First-principles data

PET-OMat-S (machine-learned potential) run on W7Co (Im-3m) finished: bulk modulus K = 274 GPa
PET-OMAD-S (machine-learned potential) run on Sc5Al2N7 (C2/m) finished: bulk modulus K = 211 GPa
PBE+D3(BJ) run on Al4Se3S (P3m1) finished: bulk modulus K = 31 GPa
MACE-MPA-0 (machine-learned potential) run on Fe3Cu5 (P4mm) finished: bulk modulus K = 131 GPa
PET-MAD-S 1.6 (machine-learned potential) run on Ba8NBi4F (C2/m) finished: bulk modulus K = 30 GPa
PET-OMAD-S (machine-learned potential) run on PbWS4 (I41/a) finished: bulk modulus K = 41 GPa
PET-OMat-S (machine-learned potential) run on YMnC (P4/nmm) finished: bulk modulus K = 103 GPa
PET-MAD-S 1.6+D3(BJ) (machine-learned potential) run on Ba3Y2S6 (I4/mmm) (remark: doubtful: the cell is unstable against strain in DFT) finished: bulk modulus K = 48 GPa
PBEsol run on TaSbO5 (Pm) finished: bulk modulus K = 181 GPa
SevenNet-0 (machine-learned potential) run on Zr3Ge3N8 (R-3m) finished: bulk modulus K = 218 GPa
EAM (force field) run on PtNiCo2 (C2/m) finished: bulk modulus K = 194 GPa
PBEsol run on BaZrTe3 (Pnma) finished: bulk modulus K = 38 GPa
SevenNet-0 (machine-learned potential) run on ZrAlMo4N6 (P-3m1) finished: bulk modulus K = 342 GPa
optB86b-vdW run on beta-silicon carbide finished: bulk modulus K = 215 GPa [measured: bulk modulus = 225 GPa (cubic)]
MACE-MPA-0 (machine-learned potential) run on CoIrGeSi (Pmn21) finished: bulk modulus K = 173 GPa
SevenNet-l3i5+D3(BJ) (machine-learned potential) run on CeCuSiH (P-3m1) finished: bulk modulus K = 110 GPa
MACE-MPA-0 (machine-learned potential) run on OsCoNiSi6 (P3m1) finished: bulk modulus K = 171 GPa
PBE run on In3P2As (Imm2) finished: bulk modulus K = 53 GPa
r2SCAN+D3(BJ) run on copper monotelluride (Fm-3m) finished: bulk modulus K = 85 GPa
PET-MAD-S 1.6+D3(BJ) (machine-learned potential) run on Ga4TeSe2S (P3m1) finished: bulk modulus K = 33 GPa
r2SCAN run on C (P43212) finished: bulk modulus K = 412 GPa [measured: C (diamond, Fd-3m): bulk modulus = 442 GPa]
PET-OMat-S (machine-learned potential) run on CsEuGa4H4 (P2/m) finished: bulk modulus K = 31 GPa
SevenNet-0 (machine-learned potential) run on ZnIn6SiN8 (P3m1) finished: bulk modulus K = 125 GPa
LDA run on Ca6BiPbN2 (Fm-3m) finished: bulk modulus K = 60 GPa
PBE+D3(BJ) run on InGa3S4 (P3m1) finished: bulk modulus K = 33 GPa
PBEsol run on Nb (Im-3m) finished: bulk modulus K = 187 GPa [measured: bulk modulus = 170.3 GPa (bcc, polycrystal, 298 K)]
PET-MAD-S 1.6 (machine-learned potential) run on Al4PAs2Sb (P3m1) finished: bulk modulus K = 66 GPa
PBEsol run on InGaAlP3 (P3m1) finished: bulk modulus K = 78 GPa
SevenNet-0 (machine-learned potential) run on Ga2Al3As5 (R3m) finished: bulk modulus K = 64 GPa
MACE-MPA-0 (machine-learned potential) run on MnCd2S3 (I-4m2) finished: bulk modulus K = 52 GPa
SevenNet-0 (machine-learned potential) run on Ru3Co6Ag5 (P3m1) finished: bulk modulus K = 144 GPa
MACE-MPA-0 (machine-learned potential) run on SrPb3 (Pm-3m) finished: bulk modulus K = 31 GPa